compound & system & functional & remark & film energy relative to the polar orthorhombic phase (Pca2_1) film [meV per formula unit] \\
\hline
antipolar Pbca-Hf$_{0.5}$Zr$_{0.5}$O$_{2}$ with 6.25% of the host cations replaced by calcium and 3.12% of the oxygen sites left vacant to compensate & in-plane lattice fixed to the polar phase's (111) plane at +2% biaxial strain, most stable orientation of this phase, one Hf$_{15}$Zr$_{15}$Ca$_{2}$O$_{62}$ special quasirandom structure & LDA & not checked against measurements & -7.9 \\
tetragonal-phase ZrO$_{2}$ with space group P42/nmc & in-plane lattice fixed to the polar phase's (011) plane at +2% biaxial strain, most stable orientation of this phase & HSE06 on r²SCAN+rVV10 geometries & the same calculation in r2SCAN+rVV10 missed its lab check & 40.9 \\
antipolar Pbca-Hf$_{0.5}$Zr$_{0.5}$O$_{2}$ with 12.5% of the host cations replaced by lanthanum and 3.12% of the oxygen sites left vacant to compensate & in-plane lattice fixed to the polar phase's (001) plane at 0% biaxial strain, most stable orientation of this phase, one Hf$_{14}$Zr$_{14}$La$_{4}$O$_{62}$ special quasirandom structure & HSE06 on r²SCAN+rVV10 geometries & not checked against measurements & 6.7 \\
N-doped antipolar Pbca ZrO$_{2}$ (3.12% of anion sites) with charge-compensating vacancies on 1.56% of the O sites & epitaxially constrained to the polar phase's +2% biaxially strained (111) plane, in its own most stable orientation, Zr$_{32}$O$_{61}$N$_{2}$ cell & LDA & not checked against measurements & -4.1 \\
charge-compensated Ba-doped tetragonal Hf$_{0.5}$Zr$_{0.5}$O$_{2}$ (P42/nmc) with Ba on 3.12% of cation sites and vacancies on 1.56% of O sites & in-plane lattice fixed to the polar phase's (001) plane at +3% biaxial strain, most stable orientation of this phase, one Zr$_{16}$Hf$_{15}$BaO$_{63}$ special quasirandom structure & PBEsol & the same calculation in r2SCAN+rVV10 missed its lab check; the tetragonal cell is distorted, and is tetragonal only on average & 41.3 \\
vacancy-compensated Be-doped Hf$_{0.5}$Zr$_{0.5}$O$_{2}$ (monoclinic, P21/c) with 3.12% Be on cation sites and 1.56% vacancies on O sites & in-plane lattice fixed to the polar phase's (001) plane at -2% biaxial strain, most stable orientation of this phase, one Zr$_{16}$Hf$_{15}$BeO$_{63}$ special quasirandom structure & LDA & not checked against measurements & -36.5 \\
monoclinic (P21/c) HfO2 with Mg on 6.25% of the cation sites and compensating vacancies on 3.12% of the O sites & clamped to the polar phase's (111) plane at 0% biaxial strain, in its own lowest orientation, one quasi-random Hf30Mg2O62 cell & PBEsol & not checked against measurements; the monoclinic phase is strongly distorted & 26.4 \\
non-polar orthorhombic (Pbcn) Hf0.5Zr0.5O2 & clamped to the polar phase's (011) plane at +2% biaxial strain, in its own lowest orientation, one quasi-random Hf16Zr16O64 cell & HSE06 on r²SCAN+rVV10 geometries & not checked against measurements & 42.3 \\
La- and Nb-codoped o-ZrO$_{2}$ (Pca2₁), La at 6.25% and Nb at 6.25% of the cation sublattice & in-plane lattice fixed to the polar phase's (001) plane at 0% biaxial strain, most stable orientation of this phase, one Zr$_{28}$La$_{2}$Nb$_{2}$O$_{64}$ special quasirandom structure & HSE06 on r²SCAN+rVV10 geometries & not checked against measurements & 0.0 \\
antipolar Pbca-HfO$_{2}$ with 6.25% of the host cations replaced by scandium and 1.56% of the oxygen sites left vacant to compensate & in-plane lattice fixed to the polar phase's (111) plane at +1% biaxial strain, most stable orientation of this phase, one Hf$_{30}$Sc$_{2}$O$_{63}$ special quasirandom structure & HSE06 on r²SCAN+rVV10 geometries & not checked against measurements & -3.9 \\
Sn-doped tetragonal Hf$_{0.5}$Zr$_{0.5}$O$_{2}$ (P42/nmc) with 6.25% of the cation sites substituted & in-plane lattice fixed to the polar phase's (001) plane at -2% biaxial strain, most stable orientation of this phase, one Hf$_{15}$Zr$_{15}$Sn$_{2}$O$_{64}$ special quasirandom structure & r²SCAN+rVV10 & this method missed its lab check & 43.9 \\
Ti-doped polar orthorhombic Hf$_{0.5}$Zr$_{0.5}$O$_{2}$ (Pca2₁) with Ti on 12.5% of cation sites & in-plane lattice fixed to the polar phase's (001) plane at 0% biaxial strain, most stable orientation of this phase, one Hf$_{14}$Zr$_{14}$Ti$_{4}$O$_{64}$ special quasirandom structure & LDA & not checked against measurements & 0.0 \\
charge-compensated Ca-doped tetragonal HfO$_{2}$ (P42/nmc) with Ca on 6.25% of cation sites and vacancies on 3.12% of O sites & in-plane lattice fixed to the polar phase's (001) plane at -2% biaxial strain, most stable orientation of this phase, one Hf$_{30}$Ca$_{2}$O$_{62}$ special quasirandom structure & LDA & the same calculation in r2SCAN+rVV10 missed its lab check; the tetragonal cell is distorted, and is tetragonal only on average & -14.5 \\
charge-compensated Mg-doped tetragonal Hf$_{0.5}$Zr$_{0.5}$O$_{2}$ (P42/nmc) with Mg on 6.25% of cation sites and vacancies on 3.12% of O sites & in-plane lattice fixed to the polar phase's (001) plane at -2% biaxial strain, most stable orientation of this phase, one Hf$_{15}$Zr$_{15}$Mg$_{2}$O$_{62}$ special quasirandom structure & HSE06 on r²SCAN+rVV10 geometries & the same calculation in r2SCAN+rVV10 missed its lab check & -9.7 \\
polar orthorhombic (Pca21) ZrO2 with Sc on 12.5% of the cation sites and compensating vacancies on 3.12% of the O sites & clamped to the polar phase's (001) plane at 0% biaxial strain, in its own lowest orientation, one quasi-random Zr28Sc4O62 cell & PBEsol & not checked against measurements & 0.0 \\
non-polar Pbcn phase of HfO$_{2}$ with 6.25% of the cations replaced by Al and 6.25% by Nb & in-plane lattice fixed to the polar phase's (001) plane at -2% biaxial strain, most stable orientation of this phase, one Hf$_{28}$Al$_{2}$Nb$_{2}$O$_{64}$ special quasirandom structure & LDA & not checked against measurements & 46.8 \\
Ti-doped tetragonal HfO$_{2}$ (P42/nmc) with 12.5% of the cation sites substituted & in-plane lattice fixed to the polar phase's (001) plane at +2% biaxial strain, most stable orientation of this phase, one Hf$_{28}$Ti$_{4}$O$_{64}$ special quasirandom structure & PBEsol & the same calculation in r2SCAN+rVV10 missed its lab check; the tetragonal cell is distorted, and is tetragonal only on average & 10.0 \\
monoclinic (P21/c) ZrO2 with Ga on 6.25% of the cation sites and compensating vacancies on 1.56% of the O sites & clamped to the polar phase's (111) plane at +2% biaxial strain, in its own lowest orientation, one quasi-random Zr30Ga2O63 cell & r²SCAN & not checked against measurements & 4.2 \\
tetragonal (P42/nmc) HfO2 with Al on 12.5% of the cation sites and compensating vacancies on 3.12% of the O sites & clamped to the polar phase's (001) plane at 0% biaxial strain, in its own lowest orientation, one quasi-random Hf28Al4O62 cell & LDA & the same calculation in r2SCAN+rVV10 missed its lab check; a more distorted form of the stress-free polar phase is lower; the tetragonal cell is distorted, and is tetragonal only on average & -45.3 \\
antipolar Pbca-HfO$_{2}$ with 6.25% of the host cations replaced by yttrium and 1.56% of the oxygen sites left vacant to compensate & in-plane lattice fixed to the polar phase's (111) plane at -1% biaxial strain, most stable orientation of this phase, one Hf$_{30}$Y$_{2}$O$_{63}$ special quasirandom structure & HSE06 on r²SCAN+rVV10 geometries & not checked against measurements & -10.2 \\
antipolar orthorhombic (Pbca) HfO$_{2}$ co-doped with 6.25 cat.% La and 6.25 cat.% Nb & in-plane lattice fixed to the polar phase's (001) plane at 0% biaxial strain, most stable orientation of this phase, one Hf$_{28}$La$_{2}$Nb$_{2}$O$_{64}$ special quasirandom structure & PBEsol & not checked against measurements & -12.4 \\
charge-compensated Lu-doped tetragonal Hf$_{0.5}$Zr$_{0.5}$O$_{2}$ (P42/nmc) with Lu on 6.25% of cation sites and vacancies on 1.56% of O sites & in-plane lattice fixed to the polar phase's (001) plane at -2% biaxial strain, most stable orientation of this phase, one Hf$_{15}$Zr$_{15}$Lu$_{2}$O$_{63}$ special quasirandom structure & HSE06 on r²SCAN+rVV10 geometries & the same calculation in r2SCAN+rVV10 missed its lab check & 14.4 \\
antipolar o-Hf$_{0.5}$Zr$_{0.5}$O$_{2}$ (Pbca) with Ce substituted at 12.5% of the cation sites & in-plane lattice fixed to the polar phase's (001) plane at 0% biaxial strain, most stable orientation of this phase, one Hf$_{14}$Zr$_{14}$Ce$_{4}$O$_{64}$ special quasirandom structure & r²SCAN & not checked against measurements & -1.6 \\
non-polar orthorhombic (Pbcn) HfO2 & clamped to the polar phase's (101) plane at +3% biaxial strain, in its own lowest orientation & PBEsol & not checked against measurements & 1.5 \\
polar Pca2₁ phase of Hf$_{0.5}$Zr$_{0.5}$O$_{2}$ with 6.25 cat.% Al and compensating vacancies on 1.56% of O sites & in-plane lattice fixed to the polar phase's (001) plane at +1% biaxial strain, most stable orientation of this phase, one Hf$_{15}$Zr$_{15}$Al$_{2}$O$_{63}$ special quasirandom structure & r²SCAN & not checked against measurements & -5.0 \\
vacancy-compensated Er-doped Hf$_{0.5}$Zr$_{0.5}$O$_{2}$ (monoclinic, P21/c) with 6.25% Er on cation sites and 1.56% vacancies on O sites & in-plane lattice fixed to the polar phase's (001) plane at 0% biaxial strain, most stable orientation of this phase, one Hf$_{15}$Zr$_{15}$Er$_{2}$O$_{63}$ special quasirandom structure & HSE06 on r²SCAN+rVV10 geometries & not checked against measurements & -45.2 \\
monoclinic (P21/c) HfO2 with Gd on 6.25% of the cation sites and compensating vacancies on 1.56% of the O sites & clamped to the polar phase's (001) plane at 0% biaxial strain, in its own lowest orientation, one quasi-random Hf30Gd2O63 cell & LDA & not checked against measurements & -26.2 \\
antipolar Pbca-ZrO$_{2}$ with 6.25% of the host cations replaced by erbium and 1.56% of the oxygen sites left vacant to compensate & in-plane lattice fixed to the polar phase's (111) plane at +2% biaxial strain, most stable orientation of this phase, one Zr$_{30}$Er$_{2}$O$_{63}$ special quasirandom structure & r²SCAN+rVV10 & not checked against measurements & -3.6 \\
charge-compensated Sr-doped tetragonal Hf$_{0.5}$Zr$_{0.5}$O$_{2}$ (P42/nmc) with Sr on 3.12% of cation sites and vacancies on 1.56% of O sites & in-plane lattice fixed to the polar phase's (111) plane at +1% biaxial strain, most stable orientation of this phase, one Zr$_{16}$Hf$_{15}$SrO$_{63}$ special quasirandom structure & HSE06 on r²SCAN+rVV10 geometries & the same calculation in r2SCAN+rVV10 missed its lab check & 33.6 \\
polar orthorhombic (Pca21) ZrO2 with La on 6.25% of the cation sites and compensating vacancies on 1.56% of the O sites & clamped to the polar phase's (001) plane at -3% biaxial strain, in its own lowest orientation, one quasi-random Zr30La2O63 cell & r²SCAN & not checked against measurements & -53.4 \\
ZrO$_{2}$ with the monoclinic P21/c structure and 6.25% cationic substitution by Ce & in-plane lattice fixed to the polar phase's (111) plane at +1% biaxial strain, most stable orientation of this phase, one Zr$_{30}$Ce$_{2}$O$_{64}$ special quasirandom structure & LDA & not checked against measurements & 27.4 \\
charge-compensated La-doped tetragonal HfO$_{2}$ (P42/nmc) with La on 6.25% of cation sites and vacancies on 1.56% of O sites & in-plane lattice fixed to the polar phase's (111) plane at -3% biaxial strain, most stable orientation of this phase, one Hf$_{30}$La$_{2}$O$_{63}$ special quasirandom structure & r²SCAN+rVV10 & this method missed its lab check; the tetragonal cell is distorted, and is tetragonal only on average & -10.3 \\